high-pressure cubic PdF2 by DFT (r2SCAN) -> electric field gradient (EFG) V_zz at fluorine nuclei -11.5 ×10²¹ V/m², η_Q(F) 0.26
Li2NbO3 in C2/m, #12 by DFT (r2SCAN) -> electric field gradient (EFG) V_zz at niobium nuclei -2.05 ×10²¹ V/m², η_Q(Nb) 0.45, Nb NQCC (absolute value) 15.9 MHz, highest Nb NQR frequency 2.60 MHz
RbPbNbS4 in P21/m, #11 by r2SCAN+rVV10 -> electric field gradient (EFG) V_zz at rubidium nuclei -1.25 ×10²¹ V/m², η_Q(Rb) 0.71, Rb NQCC (absolute value) 4.04 MHz, highest Rb NQR frequency 2.19 MHz, electric field gradient (EFG) V_zz at lead nuclei 19.9 ×10²¹ V/m², η_Q(Pb) 0.26
Ag3TaS4 in Pmn21 by DFT (r2SCAN) -> electric field gradient (EFG) V_zz at tantalum nuclei 1.46 ×10²¹ V/m², η_Q(Ta) 0.05, Ta NQCC (absolute value) 112 MHz, highest Ta NQR frequency 24.0 MHz
Sc2ZrInO in P4/mmm, #123 by DFT (r2SCAN) -> electric field gradient (EFG) V_zz at oxygen nuclei 1.98 ×10²¹ V/m², η_Q(O) 0.00, O NQCC (absolute value) 1.23 MHz, highest O NQR frequency 0.368 MHz
Ba2CaFeO6 in Fm-3m, #225 by r2SCAN+U -> electric field gradient (EFG) V_zz at barium nuclei 0.00 ×10²¹ V/m², electric field gradient (EFG) V_zz at calcium nuclei 0.00 ×10²¹ V/m², electric field gradient (EFG) V_zz at iron nuclei 0.00 ×10²¹ V/m², electric field gradient (EFG) V_zz at oxygen nuclei 6.72 ×10²¹ V/m², η_Q(O) 0.00, O NQCC (absolute value) 4.16 MHz
Tl2SeBr6 in I4/m, #87 by r2SCAN+rVV10 -> electric field gradient (EFG) V_zz at thallium nuclei -3.03 ×10²¹ V/m², η_Q(Tl) 0.00, electric field gradient (EFG) V_zz at selenium nuclei 0.87 ×10²¹ V/m², η_Q(Se) 0.00
RhPtAu2Bi6 in P21/c, #14 by r2SCAN+rVV10 -> electric field gradient (EFG) V_zz at rhodium nuclei -1.86 ×10²¹ V/m², η_Q(Rh) 0.61